First-principles data

Q: What does PET-MAD-S 1.6 (machine-learned potential) give for ordered Mg0.5Zn0.5O (space group R3m) (ε_biax = +1% in the (0001) plane)?
A: The V/N is 12.0 Å^3/atom.

Task: estimate the MACE-MPA-0 (machine-learned potential) result for Y4AgCd (space group P4/mmm).
Answer: c44 33.28 GPa, Poisson's ratio from the Hill-averaged bulk and shear moduli 0.293, longitudinal sound velocity v_l (polycrystalline) 3.796 km s⁻¹, polycrystalline transverse sound velocity 2.054 km s⁻¹ and Debye temperature from elastic constants 223.8 K

Q: What does r²SCAN give for δ′-niobium mononitride (space group P63/mmc) (uniaxial strain ∥ [0001]: -1.6%)?
A: The minimum optical phonon frequency ω_min at the Γ point (imaginary modes negative) is 177.9 cm-1, the phonon contribution to the basal-plane electrical resistivity at 300 K is 17.32 uOhm cm, the phonon contribution to the c-axis resistivity at 300 K is 13.65 uOhm cm, the electron-phonon coupling parameter is 0.190 and the electronic MFP λ_e (T = 300 K) is 15.65 nm.
When unstrained NbN (phase not stated) is measured, the resistivity is 78 μΩ cm, the resistivity is 58 μΩ cm and the electron–phonon coupling constant is 0.95 (femtosecond pump-probe reflectivity).

Task: estimate the r²SCAN result for In4Bi (space group P-3m1) (+1.6% uniaxial strain along [1-100], other dimensions held).
Answer: average distance from each atom to its closest neighbor 3.317 Å, shortest center-to-vertex distance in the In coordination polyhedron 3.281 Å and largest In–ligand distance in the first coordination shell 3.507 Å

Q: What does WC give for Ti6GaO (space group R-3)?
A: The calculated E_gap is 0.00 eV.

Q: What does r²SCAN give for ordered Sn0.125Ge0.125Si0.75 (space group P-42m)?
A: The Debye temperature from elastic constants is 490.2 K.

Q: What does optB88-vdW give for Hf2Ti2CN3 (space group P3m1)?
A: The density of states N(E) averaged over approximately E_F ± 0.2 eV is 0.333 states/eV per atom.

Task: estimate the DD-RSH-CAM result for Ba5Sb2OTe (space group P4/mmm).
Answer: calculated E_gap 1.26 eV